DFT results

r2SCAN+rVV10+SOC gives the (110) surface of TlCuZrSe3 [Cmcm] (3.7 Å film) (remark: doubtful: it includes the strain energy of another functional's geometry) a surface energy of 0.85 J/m². PBEsol gives Co₂Fe₂Ge [R-3m] a lowest optical phonon at the zone centre (negative if imaginary) of 189.0 cm⁻¹. r2SCAN+rVV10 gives ZnPd₄Sc₅ [P4/mmm] a density of states within about 0.2 eV of the Fermi level of 0.639 states/eV per atom. PBEsol gives a neutral Pt-on-Co antisite (site 2 of 2) in Al₅Ni₂PtCo₂ [P4mm] (40-atom cell, μi = μi(pure element)) a formation energy of -0.59 eV.